{"formula": "Ag", "sg": "R-3m", "case": "(0001) surface, 14.0 Å film", "xc": "DFT (PBEsol)", "surface energy [J/m²]": 1.0, "measured": "Ag (Fm-3m): mean surface energy 1.14 J/m² (crystal-vapor)"}
{"formula": "Ti2InC MAX phase", "case": "(11-20) slab, t_film = 4.7 Å", "xc": "PET-OMAD-S (machine-learned potential)", "surface energy [J/m²]": 2.3}
{"formula": "InGa2PSb2", "sg": "Imm2", "case": "(010) surface, 8.6 Å film", "xc": "LAK", "remark": "doubtful: it includes the strain energy of another functional's geometry", "surface energy [J/m²]": 0.6}
{"formula": "NiSeS", "sg": "P21/c", "case": "(001) slab, t_film = 8.6 Å", "xc": "DFT (PBE)", "surface energy [J/m²]": 0.3}